Calculated properties

compound & system & method & remark & result \\
\hline
Al substituting for Mo at the coincidence interface of tetragonal MoSi$_{2}$(110) with β-Si$_{3}$N$_{4}$(0001) & substituting for Mo 1.1 Å from the interface plane, one solute atom per 0.53 nm², matched at 3:1 surface cells, rotated by 29.9°, Si3N4 strained by 3.1% and 2.8% & r²SCAN & not checked against measurements; an idealized interface, with no sites tried inside the Si3N4 & impurity segregation energy with respect to a substitutional lattice site in bulk MoSi$_{2}$ (negative if bound) -3.26 eV \\
P occupying Si sites at the coincidence-lattice interface of tetragonal MoSi$_{2}$(110) against Ta-terminated TaN(0001) (WC structure) & one solute atom per 0.71 nm², matched at 4:9 surface cells, rotated by 0.1°, TaN strained by 2.8% and 2.5% & r²SCAN & not checked against measurements; an idealized interface, with no sites tried inside the TaN & energy of the solute at its most stable segregation site minus that on a substitutional site in bulk MoSi$_{2}$ -0.43 eV \\
As replacing Si at the metastable coincidence-site interface between tetragonal MoSi$_{2}$(110) and α-quartz SiO$_{2}$(0001) with O termination & one solute atom per 1.59 nm², matched at 9:7 surface cells, rotated by 19°, SiO2 strained by 4.4% and 4% & GGA-PBEsol & not checked against measurements; an idealized interface, with no sites tried inside the SiO2; the partner has distorted; the clean interface may be only metastable & energy of the solute at its most stable segregation site minus that on a substitutional site in bulk MoSi$_{2}$ -0.84 eV \\
C-for-Si substitution at the commensurate interface of tetragonal MoSi$_{2}$(110) with two-layer graphene & one solute atom per 0.71 nm², matched at 4:13 surface cells, rotated by 13.9°, graphene strained by 2.1% and 1.8% & r2SCAN+rVV10 & not checked against measurements; an idealized interface, with no sites tried inside the graphene & energy of the solute at its most stable segregation site minus that on a substitutional site in bulk MoSi$_{2}$ -1.54 eV \\